When RhMnF6 [#148] (in the unit cell of CoRhF6) is calculated with r2SCAN, the DOS near EF (about ±0.2 eV) is 0.676 states/eV per atom, the spin polarization near the Fermi level is 100 % and the largest local spin magnetic moment μ_spin is 3.587 μB. When NbFr2OF5 [#107] (-4.5% [100] uniaxial strain, lateral dimensions fixed) is calculated with HSE06, the theoretical lowest direct band-gap energy E_dir is 6.204 eV. In the lab, NaHSe (II, R-3m) shows a formation enthalpy of -116.3 kJ/mol. We ran LDA+SOC on NaHSe (sodium hydroselenide) [#38] (remark: doubtful: it includes the strain energy of another functional's geometry) and found that its ΔHf is -0.57 eV atom⁻¹. We ran SCAN on ZnInTlSiTe4 [#23] (remark: doubtful: it includes the strain energy of another functional's geometry) and found that its ΔHf is -0.24 eV atom⁻¹. We ran HSE06 on Al2In3P3As2 [#44] (biaxial ε∥ = -1%, (001) plane) and found that its mean atomic volume is 24.3 Å³ per atom. When Rb2CsI3 [#164] is calculated with r2SCAN (remark: without LO-TO splitting), the highest phonon wavenumber at q = 0 (without LO–TO splitting) is 89 cm-1. When K2NiF4-type dibarium stannate is calculated with LDA, the theoretical E_gap is 2.70 eV. When Ga4CN2O [#121] is calculated with HSE06, the theoretical lowest direct band-gap energy E_dir is 2.853 eV. We ran PBEsol on PdAu2Mg6 [#164] and found that its stiffness matrix element C33 is 139.9 GPa, its stiffness matrix element C44 is 14.10 GPa, its isotropic Poisson ratio (VRH) is 0.361, its longitudinal wave velocity of the polycrystalline aggregate is 3.774 km s⁻¹, its polycrystalline transverse sound velocity is 1.758 km s⁻¹ and its θD from the mean sound velocity is 224.8 K. We ran r2SCAN on Zr2Co [I4/mmm] and found that its DOS near EF (about ±0.2 eV) is 0.724 states/eV per atom, its average vF is 3.608 10⁵ m/s, its spin polarization near the Fermi level is -16.22 % and its largest local spin magnetic moment μ_spin is 1.574 μB. We ran SevenNet-0 (machine-learned potential) on Ba2TaO4 [I4/mmm] and found that its bulk modulus is 80 GPa. When stannite HgCu2GeS4 (biaxial ε∥ = -1%, (110) plane) is calculated with PET-OMAD-S (machine-learned potential), the lowest zone-centre optic mode frequency (negative when imaginary) is 38.74 cm-1. We ran r2SCAN+D3(BJ) on Re2SSeTe2 [#156] (remark: without LO-TO splitting) and found that its highest phonon wavenumber at q = 0 (without LO–TO splitting) is 361 cm-1. When LaCoIrGe2 [I-4m2] is calculated with N12, the mean atomic volume is 17.3 Å³ per atom. We ran r2SCAN+D3(BJ) on BSe (boron monoselenide) [#166] (biaxial ε∥ = +1.6%, (0001) plane) and found that its lattice constant a is 3.304 Å, its theoretical density is 4.489 g/cm^3, its average nearest-neighbour interatomic distance is 1.896 Å, its minimum distance from B to its nearest neighbors is 1.679 Å and its distance from boron to the furthest atom in its first coordination sphere is 1.679 Å. When MgCd4Se5 [R3m] (+2.4% biaxial strain in the (0001) plane) is calculated with HISS, the theoretical lowest direct band-gap energy E_dir is 2.017 eV, the strain-induced change in total energy is 9.278 meV atom⁻¹ and the mean in-plane stress (negative in compression) is 2.171 GPa.